Q: What does ωB97M-V//ωB97X-D3(BJ) give for the gas-phase dissociative ionization e⁻ + ZnCl2(thf) → ZnCl(thf) + Cl⁺ + 2 e⁻ (thf: tetrahydrofuran) (remark: not checked against measurements)?
A: The thermodynamic energy threshold E_thr at 0 K is 17.65 eV.

Task: estimate the HSE result for a Si atom (bonded to 1 O at 1.65 Å and 3 Si at 2.34 to 2.51 Å; 1.1 Å into the Si from the interface) in a stack of Si₄O₅N₂/Si(001) stack (remark: one small model of the interface).
Answer: silicon partial atomic charge (IAO scheme, ground state) 0.55 e

Q: What does transition-state theory on RPBE//r²SCAN+rVV10 give for the reaction O-H* + O-WCl4* → (O)2WCl3* + HCl (later ligand exchange; following O-H* + WCl5 → O-WCl4* + HCl; the grafted W is bonded to one O of the surface) on hydroxylated α-Al₂O₃ substrate, (0001) face, bridging OH site density 15.3 nm⁻² (lateral cell area of 1.37 nm²) (remark: r2SCAN+rVV10 missed its lab check on barriers)?
A: The common logarithm of the reaction rate constant over the barrier (s⁻¹) at T = 100 °C is 0.1, the common logarithm of the reaction rate constant over the barrier (s⁻¹) at T = 200 °C is 2.8, the common logarithm of the reaction rate constant over the barrier (s⁻¹) at T = 300 °C is 4.5 and the common logarithm of the reaction rate constant over the barrier (s⁻¹) at T = 400 °C is 5.7.

Task: estimate the harmonic transition-state theory on r²SCAN+rVV10//rev-vdW-DF2 result for the reaction HCN* → CN* + H* on Si-terminated MnP-type RhSi(011) (axes b < a < c) (remark: the same calculation in rev-vdW-DF2 missed its lab check on barriers).
Answer: lg(k_fwd/s⁻¹) at 200 °C 3.1, lg(k_fwd/s⁻¹) at 300 °C 4.9, lg(k_fwd/s⁻¹) at 400 °C 6.2, 300 °C reverse rate constant per site at unit coverages, log10(k/s⁻¹) 2.9 and log10 γ at 300 °C, γ = reaction probability per gas-surface collision -1.9

Q: What does a mean-field microkinetic model on rev-vdW-DF2 (worse than guessing on published processes) give for the thermal ALD cycle Ni(CH₂CHCH₂)₂ → purge → SiH₂Cl₂ → purge for NiSi on the Ni/Si-terminated (111) surface of NiSi (doses: 10 Pa for 2 s then 100 Pa for 10 s, with 5 s purges) (remark: this model missed its lab check; growth from the precursor alone may be false; the model has no sink for the precursor's carbon, so any that stays limits growth; no growth of NiSi, with solid C favoured; that may be false, as this functional puts deposition too far uphill)?
A: The net areal density of Ni atoms added per cycle at 100 °C is 0.00 atoms/nm² and the net areal density of Si atoms added per cycle at 100 °C is 0.00 atoms/nm².

Q: What does r²SCAN give for an O atom (bonded to 1 In, 1 Ga and 1 Zn; 3.20 Å from the defect) at interstitial H (charge -1; as a hydroxyl; nearest metals Ga at 2.4 Å, Ga at 2.5 Å, Zn at 2.6 Å, Zn at 2.7 Å and In at 2.8 Å) in In-Ga-Zn oxide (amorphous, 1:3:2 metal atomic ratio) (remark: such values missed their lab check; a learned potential made the glass; metals trap two of the electrons, and in HSE06 such forms are almost never as stable as charge +1)?
A: The C_Q(¹⁷O) is 3.17 MHz and the η (EFG) is 0.30.

Q: What does rev-vdW-DF2 give for the CHCHCHC/TiSi₂(021) adsorption system (C49 phase, Si outermost layer, axes ordered a < c < b) (remark: this method missed its lab check)?
A: The ΔE_form (ref. CH₄(g) and H₂(g)) is 4.30 eV.

Task: estimate the r²SCAN result for the intrinsic stacking fault on (111) in a random diamond-cubic Ge0.833Sn0.167 alloy (without segregation).
Answer: fault-normal dilatation 0.034 Å

Q: What does LAK on r²SCAN geometries give for an O atom (bonded to 2 In and 1 Zn; 3.81 Å from the defect) at an O vacancy (charge +2; the missing O was bonded to 2 In and 2 Zn; nearest metals Zn at 2.1 Å, In at 2.4 Å, In at 2.5 Å, Zn at 2.5 Å and In at 3.2 Å) in In-Ga-Zn oxide (amorphous, 3:1:2 metal atomic ratio) (remark: such values missed their lab check; a learned potential made the glass; the sign means little, as η is near 1)?
A: The C_Q(¹⁷O) is -3.18 MHz.

Task: estimate the transition-state theory on r²SCAN+rVV10 result for one Ar atom in amorphous sp²-bonded BN (at one cell's bottleneck, centred 2.09 Å from the nearest atom of the undisturbed glass, closest contact Ar to B 2.32 Å) (remark: not checked against measurements; the glass is a bond-switching model; bonds of the glass change; counted from a lower form of the glass; one of the path's saddles is unconfirmed, so the barrier may be too low; uncertain by an order of magnitude or more; a real film may be far more permeable).
Answer: log10(P in mol/m/s/Pa) for the given cell, dilute-gas regime, 25 °C -88.2, log10(P in mol/m/s/Pa) for the given cell, dilute-gas regime, 200 °C -60.9 and log10(P in mol/m/s/Pa) for the given cell, dilute-gas regime, 400 °C -47.1

Q: What does r²SCAN+rVV10 + transition-state theory with a kT/h prefactor give for ordinary Al–O bond in the vicinity of the interface of amorphous Al₂O₃ on amorphous In₃GaZn₂O₈ (2.8 Å into the amorphous Al2O3 from interface 2, total charge 0, reaction: Al-O + H2 → Al-H + H-O) (remark: one path at one site in one model; not checked against measurements)?
A: The order of magnitude, log10(k/s⁻¹), of the forward rate with zero-point vibrational energy correction at 125 °C is 4.7 and the order of magnitude, log10(k/s⁻¹), of the forward rate with zero-point vibrational energy correction at 400 °C is 8.3.

Q: What does r²SCAN with a full core hole give for an O atom (neighbours Zn at 2.03 Å (which has 4 O), In at 2.09 Å (5 O), In at 2.12 Å (5 O), In at 2.34 Å (6 O); 2.43 Å from the defect) at an O vacancy (charge +2; the missing O was bonded to 2 In and 2 Zn; nearest metals In at 2.4 Å, Zn at 2.7 Å, In at 2.8 Å, Zn at 3.2 Å and In at 3.6 Å) in In-Ga-Zn oxide (amorphous, 2:1:2 metal atomic ratio) (smeared by 1 eV, energy axis anchored to the peak position measured for ZnO) (remark: such values missed their lab check; a learned potential made the glass; includes a lasting rearrangement of the glass)?
A: The O K-edge absorption onset at a cross section of 0.25 Mb is 531.69 eV, the centroid energy of the O K-edge absorption spectrum between 528 and 548 eV is 538.34 eV, the position of the 1st of 2 absorption peaks at the O K edge is 534.9 eV and the energy of the 2nd of 2 peaks in the O K-edge XANES is 537.3 eV.

Task: estimate the r²SCAN+rVV10//rev-vdW-DF2 result for Ta(HBr)(NH)Br* → Ta(NH)Br* + HBr* on the N-terminated ε-TaN(10-11) surface (remark: the same calculation in rev-vdW-DF2 missed its lab check; the saddle is mainly another motion than the bond's breaking; further bonds break past the saddle).
Answer: reaction barrier measured from the adsorbed reactant 0.52 eV

Task: estimate the r²SCAN (VASP) result for P-site Se at the (111) ISF in AlP (space group F-43m) (net charge +1, measured from its energy in the bulk on whichever side of the polar fault is lower in energy) (remark: not checked against measurements; uncertain by about 0.005 eV from the potential step across the fault).
Answer: site energy E_site in hexagonal (ABA) stacking at a distance of 0.4 Å from the central plane of the fault in the anion-face direction 0.040 eV, site energy at 2.8 Å from the fault center toward the cation face (hexagonal stacking) 0.004 eV, E_site (cubic stacking, 3.6 Å from the fault midplane toward the anion face) 0.068 eV, E_seg (cubic stacking, 5.9 Å from the fault midplane toward the cation face) -0.003 eV and E_site (cubic stacking, 9.9 Å from the fault midplane toward the anion face) 0.069 eV

Q: What does rev-vdW-DF2 give for the reaction SiHCl2* → SiCl2* + H* on Si-terminated NiSi2(111) (remark: this method missed its lab check)?
A: The reaction barrier measured from the adsorbed reactant is 0.88 eV.

Task: estimate the r²SCAN+rVV10//rev-vdW-DF2 result for N2 adsorbed on Al/Rh-terminated RhAl(110) (remark: the same calculation in rev-vdW-DF2 missed its lab check).
Answer: adsorption energy E_ads (negative = bound) -0.65 eV and ΔE_form (ref. NH₃(g) and H₂(g)) 1.34 eV